[r2SCAN + spin-orbit coupling + Boltzmann transport] Ag2SrGe2 in I4/mmm, #139 (remark: the same calculation in r2SCAN missed its lab check): phonon-limited electrical resistivity along a at 373 K = 20.2 micro-ohm cm, ρph along the c axis at 373 K = 11.7 micro-ohm cm, phonon-limited electrical resistivity at 373 K, averaged over directions = 16.3 micro-ohm cm
[RPBE + Boltzmann transport] RhTi2 in I4/mmm, #139 (remark: the same calculation in r2SCAN missed its lab check): phonon-limited electrical resistivity along a at 373 K = 12.7 micro-ohm cm, ρph along the c axis at 373 K = 23.2 micro-ohm cm, phonon-limited electrical resistivity at 373 K, averaged over directions = 14.9 micro-ohm cm
[PBEsol + Boltzmann transport] anti-post-perovskite V3PN (remark: the same calculation in r2SCAN missed its lab check; the phonons aren't converged; the mean free path is too short for Boltzmann transport to be reliable): phonon-limited electrical resistivity along a at 373 K = 98.3 micro-ohm cm, ρph along the b axis at 373 K = 144 micro-ohm cm, ρph along the c axis at 373 K = 70.4 micro-ohm cm, phonon-limited electrical resistivity at 373 K, averaged over directions = 95.8 micro-ohm cm
[PBEsol + Boltzmann transport] CsCl-type nickel beryllide (remark: the same calculation in r2SCAN missed its lab check; the lattice has imaginary phonons at 295 K in one or more functionals): intrinsic (phonon-limited) resistivity ρ at 373 K = 8.36 micro-ohm cm, intrinsic (phonon-limited) resistivity ρ at 673 K = 15.0 micro-ohm cm
[PBEsol + Boltzmann transport] YRh2Si2 in I4/mmm (remark: the same calculation in r2SCAN missed its lab check): phonon-limited electrical resistivity along a at 373 K = 30.2 micro-ohm cm, ρph along the c axis at 373 K = 13.9 micro-ohm cm, phonon-limited electrical resistivity at 373 K, averaged over directions = 21.7 micro-ohm cm
[RPBE + Boltzmann transport] AlB2 (aluminum diboride) in P6/mmm, #191 (remark: the same calculation in r2SCAN missed its lab check): phonon-limited electrical resistivity along a at 373 K = 5.98 micro-ohm cm, ρph along the c axis at 373 K = 5.20 micro-ohm cm, phonon-limited electrical resistivity at 373 K, averaged over directions = 5.69 micro-ohm cm
[r2SCAN + Boltzmann transport] NiCuSb2 in P-3m1 (remark: this method missed its lab check): phonon-limited electrical resistivity along a at 373 K = 10.1 micro-ohm cm, ρph along the c axis at 373 K = 17.4 micro-ohm cm, phonon-limited electrical resistivity at 373 K, averaged over directions = 11.8 micro-ohm cm
[RPBE + Boltzmann transport] D022 TaNi3 in I4/mmm (remark: the same calculation in r2SCAN missed its lab check): phonon-limited electrical resistivity along a at 373 K = 12.2 micro-ohm cm, ρph along the c axis at 373 K = 17.3 micro-ohm cm, phonon-limited electrical resistivity at 373 K, averaged over directions = 13.5 micro-ohm cm
[r2SCAN + Boltzmann transport] Ni2YGe2 in I4/mmm, #139 (remark: this method missed its lab check): phonon-limited electrical resistivity along a at 373 K = 37.5 micro-ohm cm, ρph along the c axis at 373 K = 19.4 micro-ohm cm, phonon-limited electrical resistivity at 373 K, averaged over directions = 28.6 micro-ohm cm
[RPBE + Boltzmann transport] TaPd2 in Immm (remark: the same calculation in r2SCAN missed its lab check): phonon-limited electrical resistivity along a at 373 K = 17.6 micro-ohm cm, ρph along the b axis at 373 K = 16.1 micro-ohm cm, ρph along the c axis at 373 K = 39.1 micro-ohm cm, phonon-limited electrical resistivity at 373 K, averaged over directions = 20.8 micro-ohm cm
[r2SCAN + Boltzmann transport] Ni3SrGe2 in P63/mmc, #194 (remark: this method missed its lab check): phonon-limited electrical resistivity along a at 373 K = 11.0 micro-ohm cm, ρph along the c axis at 373 K = 272 micro-ohm cm, phonon-limited electrical resistivity at 373 K, averaged over directions = 16.1 micro-ohm cm
[r2SCAN + spin-orbit coupling + Boltzmann transport] CrB-type niobium monoboride (remark: the same calculation in r2SCAN missed its lab check): phonon-limited electrical resistivity along a at 373 K = 17.7 micro-ohm cm, ρph along the b axis at 373 K = 12.3 micro-ohm cm, ρph along the c axis at 373 K = 11.6 micro-ohm cm, phonon-limited electrical resistivity at 373 K, averaged over directions = 13.4 micro-ohm cm
[PBEsol + Boltzmann transport] Al5Ni2Zr in I4/mmm, #139 (remark: the same calculation in r2SCAN missed its lab check): phonon-limited electrical resistivity along a at 373 K = 14.5 micro-ohm cm, ρph along the c axis at 373 K = 33.0 micro-ohm cm, phonon-limited electrical resistivity at 373 K, averaged over directions = 17.8 micro-ohm cm
[r2SCAN + spin-orbit coupling + Boltzmann transport] Pt2Al3 in P-3m1 (remark: the same calculation in r2SCAN missed its lab check): phonon-limited electrical resistivity along a at 373 K = 7.25 micro-ohm cm, ρph along the c axis at 373 K = 14.8 micro-ohm cm, phonon-limited electrical resistivity at 373 K, averaged over directions = 8.74 micro-ohm cm
[RPBE + Boltzmann transport] AuCd-type PtMo (remark: the same calculation in r2SCAN missed its lab check): phonon-limited electrical resistivity along a at 373 K = 26.0 micro-ohm cm, ρph along the b axis at 373 K = 23.3 micro-ohm cm, ρph along the c axis at 373 K = 50.7 micro-ohm cm, phonon-limited electrical resistivity at 373 K, averaged over directions = 29.6 micro-ohm cm
[PBEsol + Boltzmann transport] V2GaC in P63/mmc (remark: the same calculation in r2SCAN missed its lab check): phonon-limited electrical resistivity along a at 373 K = 19.9 micro-ohm cm, ρph along the c axis at 373 K = 43.2 micro-ohm cm, phonon-limited electrical resistivity at 373 K, averaged over directions = 24.2 micro-ohm cm